Simulation summary

* AbA–BcB stacking of bilayer WSSe with its Se-W-S sheets in Se-to-Se contact, under a vertical pressure of 2 GPa, sites lettered from the bottom, anions in capitals: rev-vdW-DF2 (remark: not checked against measurements) electrostatic potential step (vacuum above minus below) -61.9 mV, interlayer shear mode of rigid layers 20.4 cm-1, interlayer breathing mode of rigid layers 36.2 cm-1, splitting of the top two valence bands at K 81 meV, mean electrostatic potential at the upper layer's atoms minus the lower's -58.7 mV
* PtSSe/PtS2 van der Waals bilayer midway between AbC AbC and AbC BcA stacking, upper PtSSe layer with S facing PtS2, Se facing vacuum and Pt in between, sites lettered from the bottom, anions in capitals, strained to a common lattice: HSE06-D3(BJ) on r2SCAN+rVV10 geometries (remark: not checked against measurements) electrostatic potential step (vacuum above minus below) 753.6 mV